- Sn2ZnTm(1 0 0) slab [P4/nmm, #129], 4.4 Å thick layer: DFT (PBEsol) total magnetic moment per atom 0.3 μ_B/atom
- CoTeMoO6 [P2_12_12, #18], nanosheet, 2-layer slab: LDA+U (remark: not the ground state) total magnetic moment per atom 0.3 μ_B/atom
- Al4CoRh5(1 1 0) slab [P4/mmm, #123], 6.3 Å thick layer: hybrid DFT (HSE06) total magnetic moment per atom 0.3 μ_B/atom
- NiTlO3(0 0 1) slab [Pnma, #62], 10.4 Å thick layer: DFT (r2SCAN) total magnetic moment per atom 0.2 μ_B/atom
- tetrataenite (NiFe), (1 1 0) slab, 8.7 Å thick layer: DFT (PBEsol) total magnetic moment per atom 1.7 μ_B/atom
- CuNi2RuFe2 [C2, #5]: HSEsol total magnetic moment per atom 1.2 μ_B/atom
- Ce2Ni2Sn [Immm], (010) surface, 11.5 Å film: DFT (r2SCAN) total magnetic moment per atom 0.4 μ_B/atom
- NiBaF4(0 1 0) slab [Cmc2_1, #36], 21.6 Å thick layer: DFT (r2SCAN) total magnetic moment per atom 0.3 μ_B/atom